Computed values

WMoSSe$_{3}$ [Pmc2$_{1}$]; rVV10; theoretical direct gap E$_{g}$,dir 1.204 eV
Mo2CoNiSi2 [R3m]; PBEsol; bulk elastic modulus 216 GPa
Mg$_{5}$NiZn$_{4}$ [P4/mmm]; PET-OMat-S (machine-learned potential); bulk elastic modulus 55 GPa
Ti$_{5}$AuIn$_{4}$ [P4/mmm]; PBEsol; C$_{33}$ 167.8 GPa; C$_{44}$ 91.00 GPa; Poisson's ratio from the Hill-averaged bulk and shear moduli 0.282; longitudinal acoustic velocity (polycrystalline average) 4.876 km s⁻¹; polycrystalline transverse sound velocity 2.688 km s⁻¹; elastic Debye temperature θ$_{D}$ 340.5 K
Zr$_{2}$GaN [R3m], point defect V$_{Zr}$ (q = 0) (site 1 of 2), 28-site supercell, all Δμ = 0 relative to the elemental phases; r2SCAN; energy of formation 3.49 eV
UWB4 [Cmmm]; r2SCAN (remark: doubtful); mean atomic volume 10.6 Å³/atom
SrCrMn2F8 [Cmmm]; PBEsol (remark: not the ground state); E$_{f}$ -2.58 eV atom⁻¹
MgLaPd$_{2}$Ga [I-4m2], point defect Si$_{Ga}$, site fraction 1/5; HSE06; energy of substitution 0.15 eV
Zr$_{3}$Te$_{2}$ [I4/mmm], point defect V$_{Te}$ (q = 0), 25-atom simulation cell; HSE06+D3(BJ); density of states N(E) averaged over approximately E$_{F}$ ± 0.4 eV 0.461 states/eV per atom
ordered MgSe$_{0.75}$S$_{0.25}$ [Pm-3m]; PBEsol; static dielectric constant ε$_{0}$ 19.0
InSbGeTe$_{4}$ [R3m], point defect V$_{Ge}$ (q = 0), 28-site supercell, all Δμ = 0 relative to the elemental phases; r2SCAN+rVV10; energy of formation 0.61 eV
Hf$_{2}$WTiC$_{4}$(11-20) surface [R3m], film thickness 7.9 Å; PBEsol; specific surface energy 3.48 J/m2
LaPt$_{4}$CuGa$_{2}$(11-20) surface [R-3m], film thickness 6.4 Å; HSE06 (remark: doubtful: it includes the strain energy of another functional's geometry); specific surface energy 1.32 J/m2
BiSb$_{3}$Se$_{4}$Te$_{2}$ [Cm]; r2SCAN+D3(BJ); mean atomic volume 29.4 Å³/atom
ZnTe [P6422]; HSE06; theoretical widest DOS gap near the Fermi level E$_{F}$ 1.278 eV; theoretical gap between the highest occupied and lowest unoccupied levels 1.278 eV; vs lab value: ZnTe (phase not stated): band gap = 2.26 eV (300 K, direct; zincblende and wurtzite not distinguished)
TaSn$_{2}$ [I4/mcm], point defect Ta$_{Sn}$ (q = 0), 24-atom simulation cell; r2SCAN+rVV10; density of states N(E) averaged over approximately E$_{F}$ ± 0.4 eV 0.455 states/eV per atom
In$_{2}$AlP$_{3}$(110) surface [Cmc2$_{1}$], film thickness 4.0 Å; LDA; theoretical band gap 2.12 eV
indium orthotantalate (InTaO$_{4}$) [C2/m], point defect Hf$_{Ta}$, site fraction 1/6; r2SCAN+D3(BJ); theoretical widest DOS gap near the Fermi level E$_{F}$ 3.420 eV; theoretical gap between the highest occupied and lowest unoccupied levels 0.660 eV
Ta$_{7}$Ir [Pm-3], point defect O$_{i}$ (q = 0), Ir-rich limit, 32-atom supercell; optB86b-vdW (remark: doubtful: it includes the strain energy of another functional's geometry); energy of formation -2.45 eV
ordered Ba$_{0.8}$Sr$_{0.2}$Au [P4/mmm], point defect Cd$_{Au}$ (site 1 of 3), doped with 10% cadmium; r2SCAN; cell parameter a 3.962 Å; unit-cell parameter c 19.97 Å; average distance from the impurity site to the 8 nearest atoms 3.525 Å; atomic volume change ΔΩ/Ω$_{0}$ 1.481 %
Cu2TeBr6 [R-3], neutral Cu vacancy, 36-atom cell; r2SCAN+D3(BJ); net magnetic moment of the simulation cell (spin only) 1 μB; maximum site-projected spin moment 0.204 μB
Nb$_{3}$W$_{4}$Mo$_{4}$(110) surface [C2/m], film thickness 8.9 Å; vdW-DF2; workfunction 4.67 eV
InRhO$_{3}$ perovskite(001) surface, film thickness 10.5 Å; PBEsol; electron affinity 4.67 eV
BaCoSeSO8 [Cm]; TM (remark: doubtful: it includes the strain energy of another functional's geometry); E$_{f}$ -1.55 eV atom⁻¹
D019 Fe3Ga [P63/mmc], (10-10) surface, 13.2 Å film; PBEsol; workfunction 4.76 eV
Be$_{2}$SnSiP$_{4}$ [I-4], point defect Ga$_{Si}$, site fraction 1/5; r2SCAN+rVV10 (remark: doubtful: it includes the strain energy of another functional's geometry); energy of substitution 0.61 eV
MgSc$_{4}$PdCu$_{2}$ [R-3m]; PET-OMAD-S (machine-learned potential); lowest optical-branch frequency at the BZ center (negative for an imaginary mode) 52.68 cm^-1
La$_{2}$CuAl$_{6}$Si$_{4}$ [R-3m], point defect Sr$_{La}$, site fraction 1/8; HSE06; energy of substitution 0.80 eV
Ti$_{2}$In$_{2}$N(11-20) surface [R-3m], film thickness 6.2 Å; PBEsol; workfunction 3.68 eV
CsCuC$_{2}$ [P4$_{2}$/mmc], point defect V$_{C}$ (q = 0), 32-site supercell, all Δμ = 0 relative to the elemental phases; LDA; energy of formation 3.91 eV
CrPd$_{5}$P [P4/mmm]; r2SCAN; cell parameter a 3.896 Å; unit-cell parameter c 6.862 Å
Ga2Al [P4/mmm]; r2SCAN+D3(BJ); mean atomic volume 17.4 Å³/atom